Within r²SCAN, YCuSnS3 [P21/m] is found to have a reciprocal of the direction-averaged inverse hole effective mass of 0.801 m₀. TiNb3C2P2 [P3m1] was studied in PBEsol, where its mean atomic volume equals 13.0 Å3/atom. ZnTiCl6 [Fm-3m] was studied in r²SCAN, where its arithmetic mean of the Voigt and Reuss shear moduli equals 18.71 GPa, its Hill-averaged Young's modulus equals 49.48 GPa, its elastic stiffness c11 equals 74.59 GPa, its elastic stiffness c12 equals 32.26 GPa and its elastic stiffness c44 equals 17.24 GPa. Ga2TeSe2 [P1] (+2.4% isotropic strain within the (001) plane) was studied in PBEsol, where its reciprocal of the direction-averaged inverse hole effective mass equals 0.283 m₀, its elastic strain energy equals 5.807 meV/atom and its average in-plane normal stress (+ tensile, − compressive) equals 1.478 GPa.